According to HSE06 ΔSCF on r2SCAN+rVV10 geometries, a C atom (in C4H9O; bonded to 2 H and 2 C; one of 2 alike) of reacted butanal (turned into C4H9O (with H from the slab, on Si)) on 2×1-reconstructed Si(100) slab with both atoms of every dimer singly H-terminated (surface coverage 0.85 nm⁻²) (remark: not checked against measurements; other products may be lower) has a core-level C 1s binding-energy shift (relative to C bonded to 2 H and 2 C in gaseous butanal, a mean over 2 such atoms) of -1.81 eV.

At the r2SCAN molecular dynamics level, one impact of a neutral 25 eV Ar atom on (111) face of copper, initially clean, with 9.1 Cl per nm² added (normally incident, aim offset 0.1 Å from the highest Cu atom, line passing Cl (1.6 Å above the top) at 1.83 Å and Cl (1.6 Å above the top) at 1.97 Å, slab 0 K, depth origin at the host's highest atom, increasing downward, negative above) (remark: one trajectory, not a mean) shows a kinetic energy of the projectile (at 81.1 fs) of 0.80 eV, a kinetic energy of the projectile (at 114.7 fs) of 0.87 eV, a kinetic energy of the projectile (at 145.1 fs) of 0.89 eV, a kinetic energy of the projectile (at 176.4 fs) of 0.90 eV and a kinetic energy of the projectile (at 207.6 fs) of 0.89 eV.

At the B3LYP-D4/C-PCM level, the first transition state in the aqueous cleavage of the Si-N bond of SiF3-NHSiH3 (a cluster model of silicon nitride) by HF (2 further explicit waters, etchant at 1 mol/L, associative path; at this point: Si-F forms and H transfer) shows a Si-N distance (bond to the leaving group) of 1.677 Å, a magnitude of the imaginary frequency of 128 cm-1, a Si-F distance (forming bond) of 2.372 Å and an angle between the forming bond and the bond to the leaving group of 80 degrees.

At the HSE06 on r2SCAN geometries level, an O atom (bonded to 2 In and 1 Ga; 2.15 Å from the defect) at an O vacancy holding one H (charge +1; as H on metal; the missing O was bonded to 2 In and 2 Ga; nearest metals Ga at 1.9 Å, In at 2.3 Å, Ga at 2.4 Å, In at 2.5 Å and Ga at 3.4 Å) in amorphous indium-gallium oxide (3:1 In:Ga) (remark: such values missed their lab check; a learned potential made the glass; the structure isn't a minimum in HSE06; includes a lasting rearrangement of the glass) shows a quadrupole coupling C_Q of ¹⁷O of 6.87 MHz.

At the HISS level, an O-vacancy defect near the HfO2(100) (orthorhombic)/Al2O3 (amorphous) interface (5.9 Å into orthorhombic HfO2 from interface 1, site bonded to 3 Hf) (remark: one site in one model; a metastable level in HSE06; the defect moves or rebonds away from this site; the same calculation in HSE06 missed its lab check) shows a transition level above valence band of orthorhombic HfO2 (+2/+1) of 5.96 eV.

At the HISS + one-dimensional multiphonon theory with HSE06 coupling level, W on Hf's site in HfO2 in Pca21 (net spin 1 μB at charge -3 and 0 μB at charge -4) (remark: the repulsion is overstated; such values missed their lab check badly, and real capture can be far faster) shows a direct multiphonon capture cross-section at 300 K (electron capture at charge -3) of 2.3e-20 cm².

At the r2SCAN+rVV10 level, an N atom (in NH2; bonded to 2 H, and to Ga of the surface; accepting an H bond from O) of the adsorbed product of the step OH* + NH3 → NH2* + H2O on hydroxylated β-Ga2O3(010), with 5.8 terminal OH and 5.8 bridging OH per nm² (coverage 0.73 per nm²) (remark: the product may have lower forms) shows a bond length N-H of 1.01 Å, a bond length N-Ga (to the surface) of 1.91 Å, a hydrogen-bond length from H to its acceptor (accepted from O) of 1.64 Å and a height above the adsorbate-free surface's top heavy atom of -0.4 Å.

At the B3LYP-D4/C-PCM level, the transition state in the aqueous oxidation of the Si-Ge bond of Si(GeH3)3-GeH3 (a cluster model of SiGe) by H2SO5 (3 further explicit waters, etchant at 1 mol/L, its parts already together, one-step oxidation; at this point: Si-O forms, Ge-O forms, Si-Ge breaks, O-O breaks and 2 H transfers) shows a Si-Ge distance (bond to the leaving group) of 2.499 Å, a magnitude of the imaginary frequency of 556 cm-1, a Si-O distance (forming bond) of 2.217 Å and an angle between the forming bond and the bond to the leaving group of 68 degrees.

At the transition-state theory with Eckart tunneling on CCSD(T)//ωB97X-D3(BJ) level, the protonolysis reaction WH3F3(g) + H2(g) → WH4F2(g) + HF(g) (remark: the same calculation in ωB97M-V missed its lab check on rates; its basis overbinds saddles with such heavy atoms, so the barrier is probably too low) shows a log10 of the rate constant in cm³ molecule⁻¹ s⁻¹ (100 °C, high-pressure limit) of -28.8, a log10 of the rate constant in cm³ molecule⁻¹ s⁻¹ (200 °C, high-pressure limit) of -25.3, a log10 of the rate constant in cm³ molecule⁻¹ s⁻¹ (300 °C, high-pressure limit) of -23.0 and a log10 of the rate constant in cm³ molecule⁻¹ s⁻¹ (400 °C, high-pressure limit) of -21.4.

According to HSE06 (partly with r2SCAN force constants) + T-matrix and Boltzmann transport, aluminum incorporated on the tin sublattice (Al_Sn) in rutile O2Sn (zero charge, 1 unpaired e⁻, directional avg.) (remark: the same calculation in r2SCAN missed its lab check; leaves out scattering by the defect's spin or reorientation) has a lattice thermal conductivity at 300 K (1e17 defects/cm³) of 47.7 W/(m K), a lattice thermal conductivity at 300 K (1e18 defects/cm³) of 47.5 W/(m K), a lattice thermal conductivity at 300 K (1e19 defects/cm³) of 45.3 W/(m K), a lattice thermal conductivity at 300 K (1e20 defects/cm³) of 33.2 W/(m K) and a lattice thermal conductivity at 300 K (1e21 defects/cm³) of 13.8 W/(m K).

According to r²SCAN, antimony incorporated on the silicon sublattice (Sb_Si) in tetragonal Si2W in I4/mmm (Δμi ≤ 0 and vacancy E_f ≥ 0 as the only bounds on the rich limits, no limits from other compounds) (remark: not checked against measurements; may not be converged with the cell's size) has a solution energy (W-rich, Sb from bulk Sb) of 2.29 eV and a solution energy (Si-rich, Sb from bulk Sb) of 2.76 eV.

At the r²SCAN level, a CuLaP2S6 monolayer with the CuInP2S6 prototype structure (P down, relaxed from a polar starting geometry) (remark: not checked against measurements; another form is lower than the polar one) shows a lattice constant of 6.323 Å, a thickness between its outer atomic planes of 3.39 Å, an out-of-plane 2D polarization (positive upward) of 0.190 pC/m and an electrostatic potential step (vacuum above minus below) of 0.022 V.

At the RPBE//r2SCAN+rVV10 level, the reaction O(surface) + 2 HF(g) → 2 F(surface) + H2O(g) on rearranged form of fluorinated hexagonal La2O3(0001), with F, after replacing 0.8 O per nm² by 2 F each (A = 1.20 nm² per surface cell) (remark: not checked against measurements) shows a mean reaction energy (from zero up to this coverage) of -1.08 eV.

According to optB88-vdW//rev-vdW-DF2, the reaction Ni(CH2CHCH2)(Cp)* → Ni(Cp)* + CH2CHCH2* on Si-terminated NiSi2(111) precovered with 5.2 I per nm² (lateral cell area: 1.15 nm²) (remark: the same calculation in rev-vdW-DF2 missed its lab check on clean surfaces' barriers; it binds differently on the clean surface) has an energy of the transition state less that on the clean surface, both relative to the gas of 1.06 eV.

At the harmonic transition-state theory on rev-vdW-DF2 level, the reaction Co(iPr-amd)2* → Co(iPr-amd)* + iPr-amd* on Co/Si-terminated CoSi(100) precovered with 14.1 Si per nm² (1.56 nm² cell, iPr-amd: N,N'-diisopropylacetamidinate) (remark: this method missed its lab check on clean surfaces' barriers; the barrier may be far too high, as the path may not begin at the reactant's lowest pose; the path may rise further; only an estimate, as no saddle converged; may be too fast, as any rise to the separated fragments isn't counted) shows a log10 of the forward rate constant in s⁻¹ (200 °C) of 6.4, a log10 of the forward rate constant in s⁻¹ (300 °C) of 7.6, a log10 of the forward rate constant in s⁻¹ (400 °C) of 8.3 and a log10 of the reaction probability per collision from the gas (300 °C) of 0.0.

At the HSE06 on r2SCAN geometries level, a Ga atom (bonded to 4 O at 1.77 to 1.88 Å) in amorphous gallium-zinc oxide (5:1 Ga:Zn) (sample 7, generated by quenching, no defect introduced) (remark: such values missed their lab check; a learned potential made the glass) shows a quadrupole coupling C_Q of ⁷¹Ga of -22.1 MHz.

At the r2SCAN ΔSCF level, a pair made of magnesium incorporated on the boron sublattice and magnesium incorporated on the boron sublattice (Mg_B–Mg_B) in hexagonal BN (at the measured lattice, charge -2, atom: Mg with 3 N at 1.88 to 2.00 Å, part of the defect) (remark: such values missed their lab check, which had only other elements; the frozen core may make Mg's shifts 10 to 20% too large) shows a core-level Mg 2p binding-energy shift (relative to Mg on B's site at charge -1) of 0.26 eV, an initial-state part of the Mg 2p shift (relative to Mg on B's site at charge -1) of 0.18 eV and a final-state (screening) part of the Mg 2p shift (relative to Mg on B's site at charge -1) of 0.08 eV.

At the r2SCAN on HSE06 geometries level, substitutional osmium (Os_C) in cubic C in Fd-3m (charge -1, spin 1/2, about C3v symmetry, nucleus: C with 4 C at 1.51 to 1.55 Å, 3.82 Å from the atom with the most spin, mean of 3 alike) (remark: in a test radical the isotropic part was over 25% off the all-electron value) shows an isotropic ¹³C hyperfine coupling a of 48.4 MHz and an axial ¹³C hyperfine coupling b (A∥ = a + 2b) of 2.08 MHz.

According to GGA-PBEsol, Mo_5 cluster on uncovered β-Si3N4(0001) (most stable cluster geometry obtained, surface reaction not included) (remark: the same calculation in r2SCAN+rVV10 missed its lab check; an atom lies within the surface; the intact adatom is only metastable; the surface is metastable, as it has a lower form) has a binding energy per atom against isolated adatoms (positive if bound) of -0.04 eV and an energy to detach one atom as an isolated adatom of -0.90 eV.

According to BEEF-vdW on rev-vdW-DF2 geometries, an ordered monolayer of the phosphonic acid C4H11O3P (R-PO(OH)2 → RPO3H* + ½ H2, R = butyl) on clean Nb(110) (grafting density 4.34 molecules/nm², 1 per simulation cell) (remark: this kind of calculation missed its lab check; such changes were mostly too negative) has a change in work function on coating of -2.24 eV.

According to HSE06, a Si vacancy near the interface of SiO2 on Si0.5Ge0.5(001) strained to Si (4.9 Å into the Si0.5Ge0.5 from interface 1, at a site bonded to 2 Ge + 2 Si) (remark: one site in one model; a nearby site is lower; a lower state of another sort isn't counted; a broken-symmetry spin state; this method missed its lab check) has a vertical level above valence band of Si0.5Ge0.5 (charge 0 to -1) of 0.42 eV, a relaxation energy after the vertical transition (charge 0 to -1) of 0.35 eV, a vertical level above valence band of Si0.5Ge0.5 (charge -1 to 0) of -0.12 eV, a relaxation energy after the vertical transition (charge -1 to 0) of 0.19 eV and a mass-weighted displacement ΔQ between the charge states (0/-1) of 4.3 amu^½ Å.

According to B2GP-PLYP-D3(BJ)//ωB97X-D3(BJ), the gas-phase ion-pair formation e⁻ + Cu(nacnac)(PF3) → Cu(PF3)⁻ + nacnac⁺ (rearranged) + e⁻ (nacnac: N,N'-dimethyl-2,4-pentanediiminato) (remark: not checked against measurements) has a thermochemical threshold energy at 0 K of 7.91 eV.

At the rev-vdW-DF2 level, Ni(cyclo[CCHCHCHCH])Cp adsorbed on Al-terminated Ni2Al3(10-11) (remark: this method missed its lab check) shows a formation energy (against Ni(s), CH4(g) and H2(g)) of 9.04 eV.

At the LAK on r2SCAN geometries level, an O vacancy holding one H (charge 0; with one electron trapped on metals) in a-In–Ga–Zn–O with cation ratio In:Ga:Zn = 1:3:6 (remark: not checked against measurements; a learned potential made the glass; such forms are almost never the stable ones; some sites may ionize in a larger cell) shows a standard deviation of the whole ESR pattern from In, Ga and H hyperfine splittings (mean over 28 sites) of 135.2 mT, a standard deviation of the whole ESR pattern from In, Ga and H hyperfine splittings (lowest of 28 sites) of 2.8 mT, a standard deviation of the whole ESR pattern from In, Ga and H hyperfine splittings (highest of 28 sites) of 697.8 mT and a scatter (1σ) of the standard deviation of the whole ESR pattern from In, Ga and H hyperfine splittings (over 28 sites) of 187.8 mT.

At the RPBE//rev-vdW-DF2 level, the elementary step *N2H4 → 2 *NH2 on Ru(0001) in the presence of 2.9 preadsorbed CH2CHCH2 species per nm² (lateral cell area: 1.02 nm²) (remark: any barrier to entering the layer is left out) shows an energy of the transition state relative to the gas-phase reactant of 0.49 eV.

According to HSE06//r2SCAN+rVV10, HBr-treated amorphous Al2O3 (bare before treatment, 2.7 HBr/nm² adsorbed) (A = 1.11 nm² per surface cell) (remark: a rebuilt layer, which a real surface needn't reach; one patch of a glass that a learned potential made) has a highest occupied level of the slab's upper half (relative to vacuum) of -8.06 eV and a lowest unoccupied level of the slab's upper half (relative to vacuum) of -2.75 eV.

According to GGA-PBEsol, Pca2_1 HfO2 with 12.5 cat.% La filling consecutive cation layers one by one along the a axis and compensating V_O on 3.12% of O sites (no external stress, supercell composition Hf28La4O62) (remark: not checked against measurements) has a Hill bulk modulus of 201 GPa and a Hill shear modulus of 89 GPa.

According to r²SCAN, a pair made of scandium incorporated on the aluminum sublattice and an aluminum vacancy defect (Sc_Al–Vac_Al) in AlN (μ_tot(q = +1) = 2 μB, μ_tot(q = 0) = 3 μB, q = 0 in a metastable atomic configuration) (remark: the spin is unsure; may be a broken-symmetry spin state; the pair isn't bound at some charges; such values missed their lab check) has a relaxation energy (charge +1, from the geometry of charge 0) of 0.40 eV, a Huang Rhys factor (charge +1, from the geometry of charge 0) of 6.4, an effective phonon energy (charge +1, along the +1/0 configuration coordinate) of 44 meV, a relaxation energy (charge 0, from the geometry of charge +1) of 0.40 eV, a Huang Rhys factor (charge 0, from the geometry of charge +1) of 6.4 and an effective phonon energy (charge 0, along the +1/0 configuration coordinate) of 44 meV.

At the r2SCAN with HSE06 band edges level, arsenic incorporated on the oxygen sublattice (As_O) in rhombohedral ordered PbZr0.5Ti0.5O3 in R3m (Wyckoff site 9b, coordinated by 1 Zr, 1 Ti and 1 Pb at an average distance of 2.19 Å, chemical potentials set to those of the pure elements) (remark: not checked against measurements) shows a formation energy with Fermi level in mid gap of 5.82 eV and a most stable charge with Fermi level in mid gap of 5 e.

At the RPBE + harmonic transition-state theory on rescaled r2SCAN geometries and vibrations level, argon diffusing interstitially in tetragonal O2Ru in P42/mnm (along the slowest direction, in the (001) plane) (remark: not checked against measurements; run without spin, though r2SCAN would give the crystal moments; the small cell strains the interstitial, raising its energy; most of the impurity would be trapped at vacancies, so a measured diffusivity would be lower; reaching this path from the most stable site may cost more) shows a log10 of the diffusivity in m²/s (100 °C) of -28.9, a log10 of the diffusivity in m²/s (400 °C) of -19.1, a log10 of the diffusivity in m²/s (800 °C) of -14.6, an activation energy of diffusion (Arrhenius slope at 400 °C) of 1.61 eV and a log10 of the diffusion prefactor D0 in m²/s (400 °C) of -7.1.

According to PBEsol on r2SCAN geometries, Bi solute in hexagonal Ti in P63/mmc (remark: the same calculation in r2SCAN missed its lab check on differences between solutes) has an equilibrium activation energy of diffusion by vacancies, from its most stable site of 2.45 eV.

According to r²SCAN, a V_In–2H complex near the a-Al2O3/bixbyite In2O3(001) interface (at a depth of 3.7 Å from interface 1 in bixbyite In2O3) (remark: one site in one model; shallow levels aren't counted) has a stable charge with the Fermi level at the VBM of bixbyite In2O3 of 2 e and a stable charge with the Fermi level at the CBM of bixbyite In2O3 of -1 e.